Simulation summary

Calculations on NTiV (P4/nmm) with DFT-r2SCAN yield a centre of the filled V d states of -1.60 eV.